Compound, Symmetry, Case, Method, Remark, Result, experiment
Y₂LuScS₆, "C2/m, No. 12", -, AK13, -, effective mass of electrons 0.65 m0, -
3R-tantalum(IV) selenide, -, external pressure of 2 GPa, r2SCAN+D3(BJ), -, unit-cell parameter a 3.423 Å; lattice parameter c 18.77 Å; D_calc 8.865 g/cm3; average nearest-neighbor distance ⟨dNN⟩ 2.581 Å; shortest Ta nearest-neighbour distance 2.579 Å; maximum first-shell Ta–neighbour separation r_max 2.583 Å, "TaSe2 (3R, R3m) at ambient pressure: a = 3.437 Å, density = 8.6 g/cm³"
Sc4ZrO, C2/c, -, MS1, doubtful: it includes the strain energy of another functional's geometry, E_f -1.0 eV/atom, -
W₆Ru₇, "R3̄m, No. 166", -, PET-OMat-S (machine-learned potential), -, wavenumber of the lowest-lying optical phonon at the Brillouin zone centre (negative if imaginary) -66.33 cm^-1, -
Ir₃Te₄, "R3̄m, No. 166", (112̄0) in-plane biaxial strain of +1.6%, v2-sregTM, -, calculated VBM–CBM gap 0.0 eV, -
GaAl₂As₃, "P3m1, No. 156", "+3.6% (0001) biaxial strain, out-of-plane dimension fixed", r2SCAN+D3(BJ), -, reciprocal of the direction-averaged inverse hole effective mass 0.192 m0, -
BaSrTl4S4, P2/m, -, N12, doubtful, effective mass of electrons 0.37 m0, -
SrBi₂O₆, "P3̄1m, No. 162", external pressure of 7.5 GPa, DD-RSH-CAM, -, calculated minimum vertical band gap 4.360 eV, -
AuC₄P₃, "Ima2, No. 46", -, HSE06+D3(BJ), -, density of states within about 0.4 eV of the Fermi energy 0.089 states/eV per atom, -
Ti4B3C, Pm-3m, -, PET-OMAD-S (machine-learned potential), without LO-TO splitting, highest phonon wavenumber at q = 0 (without LO–TO splitting) 622 cm^-1, -
C₁₈H₁₅ClF₃NO, "P1, No. 1", -, HSE06+D3(BJ), -, calculated VBM–CBM gap 4.6 eV, -
LaAuGa6, P4/mmm, +3% biaxial strain in the (001) plane, PBEsol, -, density of states within about 0.2 eV of the Fermi energy 0.282 states/eV per atom; strain energy 13.76 meV/atom; mean in-plane normal stress in the tension-positive convention 3.637 GPa, -
CmCl3, P63/m, +2.4% shear strain between [11-20] and [1-100], r2SCAN, -, magnetic moment per atom 1.8 μ_B/atom, -
Ag₈Ge, "I4/mmm, No. 139", constrained to the Pd₈Ge lattice, PET-MAD-S 1.6 (machine-learned potential), -, C44 89.06 GPa; Poisson's ratio νH in the Hill approximation 0.368; longitudinal sound speed in the polycrystalline material 4.840 km s⁻¹; polycrystalline shear wave velocity 2.213 km s⁻¹; θD from elastic constants 302.4 K, -
LiAgC₂N₂, "R3̄m, No. 166", -, PBEsol, -, K0 33 GPa, -
ZnCoSe2, P-4m2, -, r2SCAN+rVV10, not the ground state, K0 26 GPa, -
ordered AlZrTe₀.₅Se₀.₅, "P4mm, No. 99", "+2% (110) biaxial strain, out-of-plane dimension fixed", r2SCAN, -, average nearest-neighbor distance ⟨dNN⟩ 2.737 Å; shortest Se nearest-neighbour distance 2.611 Å; maximum first-shell Se–neighbour separation r_max 3.289 Å, -
Na₂ScPSe₂S₂, "P2/m, No. 10", -, optPBE-vdW, -, average volume per atom 21 Å³/atom, -
WCo₄Al₅, "P4/mmm, No. 123", -, PET-OMat-S (machine-learned potential), -, modulus of rigidity (Hill average) 93.80 GPa; Young's modulus E in the Hill approximation 240.2 GPa; C11 283.2 GPa; C12 133.0 GPa; C13 145.0 GPa; C33 233.1 GPa, -
Sc2IrNi2Pt, C2/c, +1.12% shear strain between [001] and [010], HISS, -, calculated VBM–CBM gap 0.0 eV, -
Cd₅NiO₆, "P31m, No. 157", -, HSE06, "doubtful: the run may have ended in a false, metastable or unconverged electronic or spin state", calculated VBM–CBM gap 0.0 eV, -
Y₄SiO₈, "C2/m, No. 12", -, LDA, doubtful: it includes the strain energy of another functional's geometry, E_f -3.6 eV/atom, -
ZnIn₂SnO₆, "R3, No. 146", -, PBEsol, -, average volume per atom 12 Å³/atom, -
cesium tetrabromomanganate (Cs₂MnBr₄), "I4/mmm, No. 139", -, PBEsol, not the ground state; without LO-TO splitting, highest phonon wavenumber at q = 0 (without LO–TO splitting) 161 cm^-1, -